Simulation summary

| Formula | Symmetry | Theory | Result |
|---|---|---|---|
| CsBaP | P4/nmm | r²SCAN+rVV10 | magnetic moment per atom 0.00 μB per atom |
| KNa2CaFe2(PO4)3 | C2/c | HSE06, on the structure from r²SCAN+U | ion-clamped dielectric constant 2.65 |